| Formula | Symmetry | Case | Method | Remark | Result | observed |
|---|---|---|---|---|---|---|
| Co4Ni2PtCu5 | Pmm2, no. 25 | - | EAM (force field) | - | incompressibility 156 GPa | - |
| In5NP3As | Imm2, no. 44 | - | PET-OMat-S (machine-learned potential) | - | frequency of the lowest Γ-point optical mode (negative values denote imaginary frequencies) 45.61 cm⁻¹ | - |
| Ni2Ga3 | P-3m1 | (0001) surface, 4.9 Å film | PBE | - | near-Fermi-level density of states (DOS, window half-width ≈ 0.2 eV) 0.568 states/eV per atom | - |
| Li2TaNbO6 | R3, no. 146 | - | LAK | doubtful: it includes the strain energy of another functional's geometry | mixing enthalpy with respect to R3c LiTaO3 and R3c LiNbO3 2.364 meV atom⁻¹ | - |
| WC-type TaC | P-6m2, no. 187 | substitutional Mo on the Ta site (Mo_Ta), 1 of 18 replaced | vdW-DF | doubtful: it includes the strain energy of another functional's geometry | substitutional energy 0.20 eV | - |
| GeSi4C | P3m1 | (11-20) surface, 3.6 Å film | r²SCAN | - | theoretical min. direct gap 0.912 eV | - |
| TaSnSe4 | P-3m1, no. 164 | substitutional Nb on the Ta site (Nb_Ta), 16.7% Nb-doped | PBE+D3(BJ) | - | a-axis lattice constant 3.587 Å; c 24.40 Å; avg. dopant–NN distance (6 neighbors) 2.635 Å; lattice volume change on a per-atom basis -0.221 % | - |
| RuNiAl2 | P4/mmm, no. 123 | - | MACE-MPA-0 (machine-learned potential) | without LO-TO splitting | maximum zone-center phonon frequency (no LO-TO splitting) 375 cm⁻¹ | - |
| SnGeSTe(11-20) surface | R3m, no. 160 | film thickness 4.1 Å | PBE | doubtful: it includes the strain energy of another functional's geometry | surface energy σ 0.12 J m⁻² | - |
| MoGeSi(100) surface | I4mm, no. 107 | film thickness 8.2 Å | PET-MAD-S 1.6 (machine-learned potential) | - | surface energy σ 2.39 J m⁻² | - |
| GeSe2(100) surface | Fdd2, no. 43 | film thickness 12.7 Å | PBEsol | doubtful: it includes the strain energy of another functional's geometry | surface energy σ 0.31 J m⁻² | - |
| WMoO6 | Pmn2_1, no. 31 | free-standing 2D crystal, 2-layer slab | HSE06@PBE | - | theoretical min. direct gap 3.782 eV | - |
| HfTiN2 | Pmmn | (001) surface, 12.5 Å film | PBE | - | vacuum work function 3.59 eV | - |
| ScGaN2(11-20) surface | P3m1, no. 156 | film thickness 10.2 Å | HSE06 | - | ionization energy 5.00 eV | - |
| Ba2CoCuO6 | P-3m1 | - | SevenNet-0 (machine-learned potential) | - | incompressibility 69 GPa | - |
| Zr3CN | R32, no. 155 | neutral C vacancy defect (Vac_C), 30-atom supercell, referenced to the pure elements | PBEsol | - | defect formation energy 1.61 eV | - |
| PtCu4(001) surface | Immm, no. 71 | film thickness 13.2 Å | PBE | - | vacuum work function 4.30 eV | - |
| ScVB2 | P21/m | (010) surface, 9.2 Å film | PBEsol | - | nearest-neighbor distance averaged over all atoms 2.009 Å; geometric slab thickness excluding atomic radii 8.286 Å; minimum interatomic distance 1.686 Å | - |
| In3Ga3Al2N8 | Pm, no. 6 | - | GFN1-xTB (tight binding) | - | cell volume per atom 14.2 Å3/atom | - |
| InGaNAs | P3m1, no. 156 | - | PET-MAD-S 1.6 (machine-learned potential) | - | G_H 45.02 GPa; Hill-averaged Young's modulus 115.8 GPa; stiffness matrix element C11 158.1 GPa; stiffness matrix element C12 59.03 GPa; stiffness matrix element C13 48.26 GPa; stiffness matrix element C33 185.8 GPa | - |
| MgCd3(111) surface | Pm-3m, no. 221 | film thickness 7.7 Å | SevenNet-0 (machine-learned potential) | - | surface energy σ 0.41 J m⁻² | - |
| LiGaTe2 | P-4m2, no. 115 | - | GW (G0W0@PBE) | - | theoretical electronic band gap 1.55 eV | LiGaTe2 (chalcopyrite, I-42d): band gap 2.31 eV |
| wolframite-type MnMoO4(001) surface | - | film thickness 5.0 Å | LDA+U | not the ground state | largest local spin magnetic moment μ_spin 4.526 μ_B | - |
| LuYPCl | R3m | (11-20) surface, 5.9 Å film | PBEsol | - | surface energy σ 1.12 J m⁻² | - |